Computed values

Calculations on C$_7$H$_{12}$Cl$_6$N$_6$O$_6$ (space group No. 5) (under 1 GPa) with r²SCAN0 yield a calculated min. direct gap of 6.406 eV.
With DFT-r2SCAN, we obtain for AlSn$_5$Co$_6$ (space group No. 65) a unit cell dimension a of 4.352 angstrom, a b-axis lattice constant of 13.10 angstrom, a unit-cell parameter c of 6.151 angstrom, a mass density of 9.223 g/cm3, a mean nearest-neighbour distance of 2.630 angstrom and a shortest Co–neighbor distance in the first coordination shell of 2.598 angstrom.
Calculations on Ni$_2$TiHfSi$_2$ (space group No. 38) (+3% biaxial (001) strain at constant perpendicular cell length) with DFT-PBEsol yield a mean density of states in a window of roughly ±0.2 eV centred on E$_F$ of 0.671 states/eV per atom, a strain energy E$_s$ of 25.94 meV per atom and a mean in-plane stress (negative in compression) of 9.299 GPa.
Calculations on CoUP$_2$ (space group No. 129) with rMS-RPBEl (remark: doubtful: it includes the strain energy of another functional's geometry) yield a ΔH$_f$ of -0.69 eV atom⁻¹.
With OFR2, we obtain for Al$_4$NiCo$_5$Ti$_2$ (space group No. 139) a mean density of states in a window of roughly ±0.4 eV centred on E$_F$ of 0.679 states/eV per atom.
With PET-MAD-S 1.6 (machine-learned potential), we obtain for Li$_3$NaK$_8$Sb$_4$ (space group No. 44) a bulk modulus of 15 GPa.
Calculations on MgPb$_5$Se$_3$Te$_3$ (space group No. 156) with DFT (LDA) yield a calculated min. direct gap of 0.688 eV.
With N12, we obtain for HgGeZn2Te4 (space group C2/m) (on the lattice of HgSnZn2Te4) a mean density of states in a window of roughly ±0.2 eV centred on E$_F$ of 0.344 states/eV per atom.